DFT results

amorphous InGaZnO4 of low density (5.53 g/cm³), O atom (bonded to 2 In and 2 Zn; 2.53 Å from the defect) at an O vacancy (charge 0; the missing O was bonded to 2 In and 2 Zn; nearest metals In at 1.6 Å, In at 1.9 Å, Zn at 2.4 Å, Zn at 3.1 Å and Ga at 3.6 Å); LAK on r2SCAN geometries (remark: such values missed their lab check; a learned potential made the glass); C_Q (e²qQ/h) of ¹⁷O: -1.46 MHz
amorphous In-Ga-Zn-O (In:Ga:Zn = 1:1:2), O atom (bonded to 1 Ga and 2 Zn; to 1 In, 1 Ga and 2 Zn without the defect; 2.75 Å from the defect) at an O vacancy holding one H (charge +1; as H on metal; the missing O was bonded to 3 In and 1 Zn; nearest metals Zn at 1.9 Å, In at 2.2 Å, In at 2.3 Å, In at 2.7 Å and Zn at 3.6 Å); HSE06 on r2SCAN geometries (remark: such values missed their lab check; a learned potential made the glass; includes a lasting rearrangement of the glass); C_Q (e²qQ/h) of ¹⁷O: 2.72 MHz
amorphous In-Ga-Zn-O (In:Ga:Zn = 3:1:2), O atom (bonded to 1 In, 1 Ga and 2 Zn; 3.94 Å from the defect) at interstitial H (charge -1; as H on metal; nearest metals Zn at 1.8 Å, In at 1.9 Å, Zn at 2.5 Å, In at 2.7 Å and Ga at 3.3 Å); r2SCAN (remark: such values missed their lab check; a learned potential made the glass; usually not the lowest form at this charge; includes a lasting rearrangement of the glass; the sign means little, as η is near 1); C_Q (e²qQ/h) of ¹⁷O: -1.98 MHz; asymmetry parameter of the nuclear quadrupole interaction: 0.96
amorphous In-Ga-Zn-O (In:Ga:Zn = 3:1:1), O atom (bonded to 4 In; 3.05 Å from the defect) at an O vacancy holding one H (charge +1; as H on metal; the missing O was bonded to 2 In and 1 Ga; nearest metals Ga at 1.6 Å, In at 2.2 Å, In at 2.6 Å, In at 3.2 Å and In at 3.6 Å); HSE06 on r2SCAN geometries (remark: such values missed their lab check; a learned potential made the glass); C_Q (e²qQ/h) of ¹⁷O: 2.50 MHz
amorphous In-Ga-Zn-O (In:Ga:Zn = 10:1:1), O atom (bonded to 4 In; 3.11 Å from the defect) at an O vacancy (charge 0; the missing O was bonded to 4 In; nearest metals In at 1.7 Å, In at 2.3 Å, In at 2.6 Å, In at 2.7 Å and Ga at 3.4 Å); r2SCAN (remark: such values missed their lab check; a learned potential made the glass; it may ionize in a larger cell); C_Q (e²qQ/h) of ¹⁷O: 3.41 MHz; asymmetry parameter of the nuclear quadrupole interaction: 0.86
amorphous In-Ga-Zn oxide (In:Ga:Zn = 1:1:4), O atom (bonded to 1 In and 3 Zn at 1.91 to 2.15 Å), defect-free, quenched sample 1; r2SCAN with semicore states (remark: such values missed their lab check; a learned potential made the glass); C_Q (e²qQ/h) of ¹⁷O: 2.78 MHz
amorphous Ga2O3, O atom (bonded to 3 Ga at 1.85 to 2.00 Å) (the lower in coupling of 2 such), melt-quench model no. 3, without defects; HSE06 on r2SCAN geometries (remark: such values missed their lab check; a learned potential made the glass); C_Q (e²qQ/h) of ¹⁷O: 5.87 MHz
amorphous In-Zn oxide (In:Zn = 1:3), O atom (bonded to 1 In and 3 Zn; 3.32 Å from the defect) at an O vacancy (charge +2; the missing O was bonded to 1 In and 3 Zn; nearest metals In at 2.1 Å, Zn at 2.3 Å, Zn at 2.7 Å, Zn at 3.1 Å and Zn at 3.2 Å); HSE06 on r2SCAN geometries (remark: such values missed their lab check; a learned potential made the glass); C_Q (e²qQ/h) of ¹⁷O: 2.28 MHz
amorphous ternary oxide containing indium and gallium in a mole ratio of 1 to 1, O atom (bonded to 3 In and 1 Ga at 1.91 to 2.34 Å), melt-quench model no. 3, without defects; r2SCAN (remark: such values missed their lab check; a learned potential made the glass); C_Q (e²qQ/h) of ¹⁷O: -2.00 MHz; asymmetry parameter of the nuclear quadrupole interaction: 0.31
amorphous In2O3, O atom (bonded to 4 In at 2.11 to 2.26 Å), melt-quench model no. 1, without defects; LAK on r2SCAN geometries (remark: such values missed their lab check; a learned potential made the glass); C_Q (e²qQ/h) of ¹⁷O: 1.50 MHz
amorphous In-Ga-Zn-O (In:Ga:Zn = 4:1:1), O atom (neighbours In at 2.06 Å (which has 5 O), In at 2.08 Å (6 O), In at 2.12 Å (6 O); 2.97 Å from the defect) at an O vacancy holding one H (charge -1; as H on metal; the missing O was bonded to 3 In and 1 Zn; nearest metals Zn at 1.6 Å, In at 2.1 Å, In at 2.2 Å, In at 3.6 Å and In at 3.7 Å); HSE06 on r2SCAN geometries (remark: such values missed their lab check; a learned potential made the glass; it may ionize in a larger cell; metals trap two of the electrons, and in HSE06 such forms are almost never as stable as charge +1; includes a lasting rearrangement of the glass); C_Q (e²qQ/h) of ¹⁷O: 4.09 MHz; asymmetry parameter of the nuclear quadrupole interaction: 0.81
amorphous In-Ga-Zn-O (In:Ga:Zn = 2:1:1), O atom (bonded to 2 In and 2 Ga; to 1 In and 2 Ga without the defect; 3.84 Å from the defect) at interstitial H (charge -1; as a hydroxyl; nearest metals In at 2.5 Å, In at 2.7 Å, Zn at 2.8 Å, Zn at 2.8 Å and In at 2.9 Å); r2SCAN (remark: such values missed their lab check; a learned potential made the glass; the structure isn't a minimum in HSE06; metals trap two of the electrons, and in HSE06 such forms are almost never as stable as charge +1; includes a lasting rearrangement of the glass); C_Q (e²qQ/h) of ¹⁷O: 2.53 MHz; asymmetry parameter of the nuclear quadrupole interaction: 0.64